formula	space group	case	method	remark	result
ZnO	P63mc	O vacancy at the threading edge (a-type) dislocation, Burgers vector 1/3⟨11-20⟩, line along [0001], glide plane (1-100), core structure: 8 ring, one defect per 10.4 Å of line	dielectric-dependent r2SCAN hybrid on r2SCAN geometries	the same calculation in r2SCAN missed its lab check in Si	binding energy to the dislocation (positive if they attract, charge +2) 2.04 eV
slab model of the monoclinic Hf0.5Zr0.5O2 (-111) surface (P21/c, free-standing, 6 cation layers)	-	Hf and Zr in alternate planes, with 2 H2O taken up on each face, doped with 1 Sr for Hf and 1 O vacancy per 44 Å² cell, dopants in the outermost cation layer at the face with the higher vacuum level before doping	r2SCAN+rVV10	not checked against measurements	mean effective coordination number of Sr 5.3; mean bond length of Sr 2.524 Å; mean Bader charge of Sr 1.66 e; shortest distance from Sr to O vacancy 1.33 Å; mean change in the bond vectors far from the dopants 0.01 Å
m-HfO2(010) clad between Pt(111) electrode layers	-	O atom (bonded to 4 Hf at 2.14 to 2.25 Å; 3.6 Å from the defect's centre; 4.2 Å into the monoclinic HfO2(010) from the electrode's outer plane) at F on O's site (2.4 Å into the monoclinic HfO2(010) from the electrode's outer plane) in a stack	LAK ΔSCF on r2SCAN geometries	atoms' shifts narrowly missed their lab check; one small model of the interface	core-level O 1s binding-energy shift (relative to the same atom without the defect) 0.18 eV
the reaction CHCCHCHO* + O* → CHCCHCO* + OH* on Rh(100)	-	-	RPBE//rev-vdW-DF2	not checked against measurements	reaction energy (each species adsorbed separately) -0.27 eV
transition state of the gas-phase abstraction Rh(MeCp)(chd) + Cl → Rh(cyclo[CH2CHCHCHCHCH])(MeCp) + HCl	-	doublet path; chd: 1,3-cyclohexadiene	ωB97X-D3(BJ)	-	magnitude of the imaginary frequency 803 cm-1; total Hirshfeld charge on the first reactant's atoms 0.40 e; net spin population on the first reactant's atoms 0.86
product complex of the gas-phase protolysis Hf(N(CH3)2)3Cp + HCl → Hf(N(CH3)2)2CpCl + HN(CH3)2	-	2S+1 = 1	PW6B95-D3(BJ)//ωB97X-D3(BJ)	not checked against measurements	enthalpy at 298 K relative to the separated reactants -156.7 kJ/mol
non-crystalline Ga-Zn oxide of metal composition Ga:Zn = 2:1	-	O atom (bonded to 3 Ga; 3.11 Å from the defect) at an O vacancy holding one H (charge +1; as H on metal; the missing O was bonded to 2 Ga and 2 Zn; nearest metals Ga at 2.2 Å, Zn at 2.4 Å, Ga at 2.4 Å, Zn at 2.6 Å and Ga at 3.5 Å)	LAK on r2SCAN geometries	such values missed their lab check; a learned potential made the glass; the sign means little, as η is near 1	quadrupole coupling C_Q of ¹⁷O 3.84 MHz
rutile TiO2	-	(Ga_Ti–V_O) defect complex, charge 0, spin 1/2, about C1 symmetry, nucleus: Ti with 6 O at 1.84 to 2.06 Å, 2.82 Å from the atom with the most spin	HSE	the defect's images may have set the spin's place	net spin on the atom (in its Voronoi cell) 0.087 electrons; net s spin on the atom (in its PAW sphere) 0.001 electrons; net d spin on the atom (in its PAW sphere) 0.087 electrons
m-HfO2	-	(La_Hf–Cu_i) defect complex, total spin moment of 1 μB in the +1 charge state and 0 μB in the 0 charge state	HISS	one vibration describes it poorly; such barriers missed their lab check, and real ones can be far lower	classical capture barrier from the configuration-coordinate curves (electron capture at charge +1) 1.50 eV; Marcus capture barrier (electron capture at charge +1) 0.38 eV
reaction Sc(N(CH3)2)3* → Sc(N(CH3)2)2* + N(CH3)2* on Al/Sc-terminated Al3Sc(111) precovered with 5.4 C2H5 per nm²	-	lateral cell area: 2.03 nm²	RPBE//rev-vdW-DF2	the layer rearranges into a higher form than its reference, and a lower one may exist	energy of the transition state relative to the gas-phase reactant 3.16 eV
non-crystalline In-Zn oxide of metal composition In:Zn = 1:5	-	Zn atom (bonded to 4 O; 3.68 Å from the defect) at interstitial H (charge -1; as a hydroxyl; nearest metals Zn at 2.3 Å, Zn at 2.3 Å, Zn at 2.5 Å, Zn at 2.5 Å and In at 2.6 Å)	r²SCAN	not checked against measurements; a learned potential made the glass; it may ionize in a larger cell; metals trap two of the electrons, and in HSE06 such forms are almost never as stable as charge +1; without the cell's charged background, about 0.2 eV higher per unit of positive charge; with the core hole its sign may differ	initial-state Zn 1s binding-energy shift (relative to its element's mean in the defect-free film) 0.17 eV; initial-state Zn 1s binding-energy shift (relative to the same atom without the defect) -0.11 eV
aqueous [VO(C2H6O7P2)(H2O)3] complex	-	distorted octahedral, doublet, ligand bound by 2 phosphoryl O, protonated at alcohol O and phosphoryl O ×2; ligand, in any protonation state: 1-hydroxyethane-1,1-diphosphonate	ωB97M-V/SMD//B3LYP-D4 with no outer waters	-	lowest Wiberg bond order from V to the ligand's phosphoryl O 0.47; highest Wiberg bond order from V to the ligand's phosphoryl O 0.48; Wiberg bond order from V to oxo 2.09; lowest Wiberg bond order from V to water 0.14; highest Wiberg bond order from V to water 0.30